Computed values

crystal, space group, case, functional, remark, result, observed
zinc-blende CdS, F-43m, "W substituting for Cd, 1 in 16", DFT (LDA), "doubtful: the moment doesn't fit the electron count, so bands are partly filled on this k-mesh", total magnetization of the cell 0.963 μ_B; maximum local spin moment 0.371 μ_B, -
Ir₂CuO₆, P4₂/mnm, "(100) surface, 6.7 Å thin film", DFT-HSE06, -, DOS near EF (about ±0.2 eV) 0.085 states/eV per atom, -
MgH₂OCl₂, Pnma, "(100) surface, 4.4 Å thin film", TASK, -, conduction band minimum below the vacuum level 0.50 eV, -
WSTe, -, 2D form, DFT-PBEsol, -, calculated max. energy gap near EF 1.285 eV; calculated gap between the highest occupied and lowest unoccupied levels 1.285 eV, -
Ruddlesden-Popper K₃Ni₂F₇, -, -, MVS, not the ground state, maximum local spin moment 1.809 μ_B, -
VPt8, -, "(110) film, about 12 Å thick", DFT-PBEsol, -, DOS near EF (about ±0.2 eV) 1.075 states/eV per atom, -
Na₂MnP₂O₇ (disodium manganese diphosphate), P-1, "silver-on-sodium substitution (Ag_Na) (5-fold site), 1-in-8 replacement", r2SCAN+rVV10, -, calculated max. energy gap near EF 2.822 eV; calculated gap between the highest occupied and lowest unoccupied levels 2.822 eV, -
Y₅PdAl₄, P4/mmm, "(110) surface, 5.0 Å thin film", r2SCAN+SOC, -, work function φ 3.02 eV, -
TiNbMo, P3m1, "(11-20) surface, 6.7 Å film", DFT-r2SCAN, -, average nearest-neighbor distance ⟨dNN⟩ 2.666 Å; film thickness (nucleus to nucleus) 4.424 Å; minimum interatomic distance 2.632 Å, -
Sc₃FeC₄, Immm, "(100) surface, 5.0 Å thin film", DFT-HSE06, -, calculated band gap 0.00 eV, "bulk Sc3FeC4 (Immm): band gap = 0 eV (a metal, no gap)"
SrLa₅In₄, P4/mmm, "gallium-on-indium substitution (Ga_In) (site 2 of 2), 1-in-16 replacement", AM05, doubtful: it includes the strain energy of another functional's geometry, substitutional energy 0.02 eV, -
Ga₂Se₂S₃, Cm, -, DFT-HSE06, doubtful: two programs disagree under PBEsol, average nearest-neighbor distance ⟨dNN⟩ 2.323 Å, -